First-principles data

r2SCAN meta-GGA gives the (101̄0) surface of trigonal BaGe₄O₉ (barium tetragermanate) [P321] (top layer 2 O, then BaGe₂O, from the bulk band edges) an ionisation energy of 8.27 eV.